Calculated properties

hybrid DFT (HSE06) run on Ga vacancy near the interface of coherently strained Al0.5Ga0.5N on GaN(0001), 4.1 Å into Al0.5Ga0.5N off interface 1, where GaN presents its Ga face (0001) to Al0.5Ga0.5N, 4×N coordination (remark: one site in one model; a metastable level; the defect moves or rebonds away from this site; this method missed its lab check; includes rebonding) finished: vertical level above valence band of GaN (charge +3 to +2) = 2.15 eV, relaxation energy after the vertical transition (charge +3 to +2) = 1.12 eV, vertical level above valence band of GaN (charge +2 to +3) = -0.14 eV, relaxation energy after the vertical transition (charge +2 to +3) = 1.17 eV, mass-weighted displacement ΔQ between the charge states (+3/+2) = 4.1 amu^½ Å